First-principles data

compound; space group; case; functional; remark; result
In5AlP6; Pm; -1% biaxial strain in the (001) plane; HSE06@PBE; -; computed VBM–CBM gap 1.49 eV
CsCl-type NiSi; -; -; r2SCAN; -; "average DOS within approximately ±0.2 eV of the Fermi level 0.238 states/eV per atom; mean Fermi velocity ⟨v_F⟩ 7.050 10⁵ m/s"
ScGeBiS4; -; 2D slab; PBEsol; -; electron effective mass m* 0.35 m0
WNb3C2N2; No. 6; -; MACE-MPA-0 (machine-learned potential); -; incompressibility 337 GPa
TeMoO6; No. 99; -; PBEsol; doubtful; volume 13.7 Å3/atom
ordered Si0.5Sn0.5; No. 69; -; PBE; -; computed VBM–CBM gap 0.00 eV
zincblende ZnS; -; +2% uniaxial strain along [111], other dimensions held; MACE-MPA-0 (machine-learned potential); -; "strain energy per atom 3.274 meV atom⁻¹; uniaxial stress (tension positive) 2.558 GPa"
InBP2; No. 160; +3% biaxial strain in the (10-10) plane, other dimensions held; PBE; -; "average DOS within approximately ±0.2 eV of the Fermi level 0.051 states/eV per atom; strain energy per atom 20.89 meV atom⁻¹; average of the two in-plane principal stresses (tension taken as positive) 5.697 GPa"